RPBE gives diffusion of the interstitial H along the Σ5 (210)[001] symmetric tilt grain boundary in L12 Al3Sc (remark: not checked against measurements) a segregation energy from the same defect in bulk Al3Sc (negative if bound) of -0.45 eV.